Calculated properties

pristine p(2×2)-reconstructed Si(100) with buckled dimers, surface Si atom (bonded to H and 3 Si, and to Al of the adsorbate; 0.6 Å below the adsorbate-free surface's top heavy atom) beside reacted AlHMe2 (split into CH4Al (on Si) and CH3 (on Si)), 0.85 nm⁻² coverage | r²SCAN+rVV10 (remark: other products may be lower) | bond distance R(Si–H) 1.58 Å | shortest Si–Si bond length 2.32 Å | max. Si-Si bond distance 2.41 Å | surface–adsorbate Si–Al bond length 2.69 Å
dehydrated amorphous SiO$_{2}$ with strained, exposed Si sites and 1.4 free OH/nm², Si atom (in C4H12NSi; bonded to 2 H and N, and to O of the surface) of reacted SiH2(NEt2)2 (split into C4H12NSi (on O) and C4H10N (on Si)), 0.69 nm⁻² coverage | r²SCAN+rVV10 (remark: one small patch, and a learned potential made the glass; the surface is metastable, as it has a lower form; other products may be lower) | bond distance R(Si–H) 1.48 Å | bond distance R(Si–N) 1.75 Å | Si–O bond length to the surface 1.62 Å | height relative to the topmost heavy atom of the surface before adsorption -0.2 Å
(2×1)-reconstructed Si$_{0.5}$Ge$_{0.5}$(100) with each dimer atom capped by a single H, surface Si atom (bonded to H, Si and Ge, and to Cl of the adsorbate; level with the adsorbate-free surface's top heavy atom) beside reacted Cl2 (split into Cl (on Ge) and Cl (on Si)), 0.82 nm⁻² coverage | r²SCAN+rVV10 (remark: one random arrangement of the alloy; other products may be lower) | bond distance R(Si–H) 1.48 Å | bonded Si–Si distance 2.34 Å | bond distance R(Si–Ge) 2.38 Å | surface–adsorbate Si–Cl bond length 2.08 Å